When an As vacancy with added 2 F near the interface of Al2O3 on As-terminated In0.5Ga0.5As(001) (1.1 Å into the In0.5Ga0.5As from interface 1, the upper As-terminated (001) face of In0.5Ga0.5As against Al2O3) is calculated with HSE (remark: one site in one model; shallow levels aren't counted), the thermodynamically stable charge state for all Fermi levels in the In0.5Ga0.5As gap is 1 e.